compound & case & functional & remark & result \\
\hline
amorphous In-Ga-O with In:Ga = 1:2 & Ga atom (neighbours O at 1.86, 1.91, 1.98, 2.00 and 2.14 Å; nearest metal Ga at 2.81 Å; 3.72 Å from the defect) at an O vacancy (charge +2; the missing O was bonded to 1 In and 2 Ga; nearest metals Ga at 1.8 Å, In at 2.1 Å, Ga at 2.6 Å, Ga at 3.2 Å and In at 3.3 Å) & HSE06 on r2SCAN geometries & such values missed their lab check; a learned potential made the glass; includes a lasting rearrangement of the glass & ⁷¹Ga quadrupole coupling constant (C_Q) 13.7 MHz; quadrupolar asymmetry 0.52 \\
amorphous In-Ga-O with In:Ga = 1:5 & Ga atom (bonded to 4 O; 3.67 Å from the defect) at an O vacancy with one H 3.0 Å away (charge -1; as H on metal; the missing O was bonded to 3 Ga; the metals nearest to the vacant site are Ga at 1.4 Å, Ga at 1.7 Å, Ga at 2.2 Å, Ga at 3.5 Å and Ga at 3.5 Å) & LAK on r2SCAN geometries & such values missed their lab check; a learned potential made the glass; metals trap two of the electrons, and in HSE06 such forms are almost never as stable as charge +1; includes a lasting rearrangement of the glass & ⁷¹Ga quadrupole coupling constant (C_Q) -12.3 MHz \\
Ga2O3 (amorphous) & Ga atom (bonded to 5 O at 1.90 to 1.96 Å), quenched sample no. 8, free of defects & DFT-r2SCAN & such values missed their lab check; a learned potential made the glass & ⁷¹Ga quadrupole coupling constant (C_Q) 27.9 MHz; quadrupolar asymmetry 0.06 \\
a-InGaZnO (In:Ga:Zn = 2:3:1) & Ga atom (bonded to 4 O; to 5 O without the defect; 3.93 Å from the defect) at interstitial H (charge -1; as a hydroxyl; nearest metals In at 2.6 Å, In at 2.7 Å, In at 2.7 Å, In at 2.8 Å and In at 2.9 Å) & DFT-r2SCAN & such values missed their lab check; a learned potential made the glass; it may ionize in a larger cell; metals trap two of the electrons, and in HSE06 such forms are almost never as stable as charge +1; includes a lasting rearrangement of the glass & ⁷¹Ga quadrupole coupling constant (C_Q) 25.5 MHz; quadrupolar asymmetry 0.35 \\
amorphous In-Ga-O with In:Ga = 2:1 & Ga atom (bonded to 4 O at 1.76 to 1.95 Å), quenched sample no. 7, free of defects & DFT-r2SCAN & such values missed their lab check; a learned potential made the glass & ⁷¹Ga quadrupole coupling constant (C_Q) -26.8 MHz; quadrupolar asymmetry 0.88 \\
amorphous Ga-Zn oxide (Ga:Zn = 2:1) & Ga atom (bonded to 4 O; 3.88 Å from the defect) at an O vacancy (charge +2; the missing O was bonded to 2 Ga and 1 Zn; nearest metals Zn at 1.7 Å, Ga at 2.2 Å, Ga at 2.6 Å, Ga at 3.1 Å and Zn at 3.1 Å) & DFT-r2SCAN & such values missed their lab check; a learned potential made the glass; includes a lasting rearrangement of the glass & ⁷¹Ga quadrupole coupling constant (C_Q) -5.1 MHz; quadrupolar asymmetry 0.79 \\
a-InGaZnO (In:Ga:Zn = 1:3:2) & Ga atom (bonded to 4 O; 2.86 Å from the defect) at interstitial H (charge -1; as a hydroxyl; nearest metals Zn at 2.6 Å, Zn at 2.7 Å, Ga at 2.7 Å, In at 2.8 Å and Ga at 2.9 Å) & HSE06 on r2SCAN geometries & such values missed their lab check; a learned potential made the glass; metals trap two of the electrons, and in HSE06 such forms are almost never as stable as charge +1 & ⁷¹Ga quadrupole coupling constant (C_Q) 10.2 MHz \\
low-density a-InGaZnO4 (ρ = 4.75 g/cm³) & Ga atom (bonded to 4 O; 3.26 Å from the defect) at an O vacancy with one H 4.3 Å away (charge +1; as H on metal; the missing O was bonded to 2 In and 1 Ga; the metals nearest to the vacant site are Ga at 1.9 Å, In at 2.4 Å, In at 2.9 Å, Zn at 3.3 Å and Zn at 4.0 Å) & LAK on r2SCAN geometries & such values missed their lab check; a learned potential made the glass & ⁷¹Ga quadrupole coupling constant (C_Q) -19.4 MHz \\
amorphous In-Ga-O with In:Ga = 1:1 & Ga atom (bonded to 5 O at 1.89 to 2.15 Å), quenched sample no. 8, free of defects & DFT-r2SCAN & such values missed their lab check; a learned potential made the glass; the sign means little, as η is near 1 & ⁷¹Ga quadrupole coupling constant (C_Q) 15.2 MHz; quadrupolar asymmetry 0.91 \\
amorphous In-Ga-Zn oxide (In:Ga:Zn = 1:3:6) & Ga atom (bonded to 4 O; 1.83 Å from the defect) at an O vacancy (charge +2; the missing O was bonded to 2 Ga and 1 Zn; nearest metals Ga at 1.8 Å, Zn at 1.9 Å, Ga at 2.7 Å, In at 3.1 Å and Zn at 3.1 Å) & DFT-r2SCAN & such values missed their lab check; a learned potential made the glass; the sign means little, as η is near 1 & ⁷¹Ga quadrupole coupling constant (C_Q) -23.2 MHz; quadrupolar asymmetry 0.90 \\
amorphous Ga-Zn-O with Ga:Zn = 5:1 & Ga atom (bonded to 5 O; to 4 O without the defect; 2.47 Å from the defect) at an O vacancy (charge +2; the missing O was bonded to 2 Ga and 1 Zn; nearest metals Ga at 2.1 Å, Ga at 2.5 Å, Zn at 2.6 Å, Ga at 2.9 Å and Ga at 3.3 Å) & LAK on r2SCAN geometries & such values missed their lab check; a learned potential made the glass; includes a lasting rearrangement of the glass & ⁷¹Ga quadrupole coupling constant (C_Q) 9.2 MHz \\
a-InGaZnO (In:Ga:Zn = 1:2:1) & Ga atom (bonded to 4 O; 3.89 Å from the defect) at interstitial H (charge -1; as H on metal; nearest metals Ga at 1.6 Å, Zn at 2.1 Å, In at 2.8 Å, Zn at 3.0 Å and Zn at 3.2 Å) & HSE06 on r2SCAN geometries & such values missed their lab check; a learned potential made the glass; usually not the lowest form at this charge & ⁷¹Ga quadrupole coupling constant (C_Q) -20.4 MHz \\
amorphous Ga-Zn-O with Ga:Zn = 1:1 & Ga atom (bonded to 4 O; 2.38 Å from the defect) at interstitial H (charge +1; as a hydroxyl; nearest metals Ga at 2.4 Å, Zn at 2.6 Å, Zn at 2.6 Å, Ga at 2.6 Å and Zn at 2.7 Å) & HSE06 on r2SCAN geometries & such values missed their lab check; a learned potential made the glass & ⁷¹Ga quadrupole coupling constant (C_Q) -9.2 MHz \\
a-InGaZnO (In:Ga:Zn = 3:2:1) & Ga atom (bonded to 5 O at 1.87 to 2.17 Å), quenched sample no. 6, free of defects & HSE06 on r2SCAN geometries & such values missed their lab check; a learned potential made the glass; the sign means little, as η is near 1 & ⁷¹Ga quadrupole coupling constant (C_Q) -13.7 MHz \\
amorphous In-Ga-O with In:Ga = 3:1 & Ga atom (bonded to 5 O; 3.75 Å from the defect) at an O vacancy holding one H (charge +1; as H on metal; the missing O was bonded to 3 In and 1 Ga; nearest metals In at 2.0 Å, In at 2.1 Å, Ga at 2.1 Å, In at 2.7 Å and Ga at 3.7 Å) & HSE06 on r2SCAN geometries & such values missed their lab check; a learned potential made the glass & ⁷¹Ga quadrupole coupling constant (C_Q) 9.3 MHz \\
amorphous In-Ga-Zn oxide (In:Ga:Zn = 1:4:1) & Ga atom (bonded to 4 O; 3.03 Å from the defect) at an O vacancy holding one H (charge +1; as H on metal; the missing O was bonded to 1 In and 2 Ga; nearest metals Ga at 2.0 Å, In at 2.1 Å, Ga at 2.2 Å, Ga at 3.1 Å and In at 3.6 Å) & HSE06 on r2SCAN geometries & such values missed their lab check; a learned potential made the glass; the sign means little, as η is near 1 & ⁷¹Ga quadrupole coupling constant (C_Q) -14.7 MHz \\